First-principles data

Calculations on YCoH6 (#166) with DFT (PBEsol) yield a compression modulus of 88 GPa.